rhodium aluminide (space group Pm-3m, No. 221), Rh randomly substituted for Al, 11.8 per 100 lattice sites, or 24% of the Al sites by GGA-PBEsol (remark: a cell changed shape, which a film might not allow) -> typical nearest-neighbour Al–Al separation 2.92 angstrom, typical shortest Al–Rh distance for each Al atom 2.51 angstrom, typical nearest-neighbour Rh–Rh separation 2.63 angstrom
TaN (space group P-6m2), randomly placed Al atoms on Ta sites, 2.9 per 100 lattice sites, or 6% of the Ta sites by GGA-PBEsol -> typical nearest-neighbour Al–Al separation 4.63 angstrom, typical shortest Al–Ta distance for each Al atom 2.84 angstrom, typical shortest Al–N distance for each Al atom 2.20 angstrom, typical nearest-neighbour Ta–Ta separation 2.86 angstrom, typical shortest Ta–N distance for each Ta atom 2.20 angstrom, typical nearest-neighbour N–N separation 2.85 angstrom
amorphous-phase Ni5Al3, melt-quenched by GGA-PBEsol (remark: a learned potential made the glass) -> typical nearest Al–Al distance 2.67 angstrom, typical Al→Ni NN distance 2.34 angstrom, typical nearest Ni–Ni distance 2.39 angstrom
AlAu (space group P21/m, No. 11), disorder due to antisite defects, long-range order parameter 0.00, where 1 is ordered and 0 random by GGA-PBEsol (remark: the perfect host distorts too; the lattice partly rebuilt itself on relaxing; a cell changed shape, which a film might not allow; not fully relaxed) -> typical nearest-neighbour Al–Al separation 2.81 angstrom, typical shortest Al–Au distance for each Al atom 2.55 angstrom, typical nearest-neighbour Au–Au separation 2.82 angstrom
trititanium aluminide (space group P63/mmc, No. 194), disorder due to antisite defects, long-range order parameter 0.00, where 1 is ordered and 0 random by GGA-PBEsol -> typical nearest-neighbour Al–Al separation 2.80 angstrom, typical shortest Al–Ti distance for each Al atom 2.78 angstrom, typical nearest-neighbour Ti–Ti separation 2.78 angstrom
zirconium mononitride (space group Fm-3m, No. 225), Al randomly substituted for Zr, 5.8 per 100 lattice sites, or 12% of the Zr sites by GGA-PBEsol -> typical nearest-neighbour Al–Al separation 3.09 angstrom, typical shortest Al–Zr distance for each Al atom 3.14 angstrom, typical shortest Al–N distance for each Al atom 2.09 angstrom, typical nearest-neighbour Zr–Zr separation 3.17 angstrom, typical shortest Zr–N distance for each Zr atom 2.25 angstrom, typical nearest-neighbour N–N separation 3.06 angstrom
amorphous-phase PtAl, melt-quenched by GGA-PBEsol (remark: a learned potential made the glass) -> typical nearest Al–Al distance 2.78 angstrom, typical Al→Pt NN distance 2.49 angstrom, typical nearest Pt–Pt distance 2.78 angstrom
AlMo3 (space group Pm-3n, No. 223), Mo randomly substituted for Al, 6.2 per 100 lattice sites, or 25% of the Al sites by GGA-PBEsol -> typical nearest-neighbour Al–Al separation 4.24 angstrom, typical shortest Al–Mo distance for each Al atom 2.74 angstrom, typical nearest-neighbour Mo–Mo separation 2.46 angstrom
wolfram (space group Im-3m, No. 229), Al randomly substituted for W, 3.0 per 100 lattice sites by GGA-PBEsol -> typical nearest-neighbour Al–Al separation 5.34 angstrom, typical shortest Al–W distance for each Al atom 2.74 angstrom, typical nearest-neighbour W–W separation 2.70 angstrom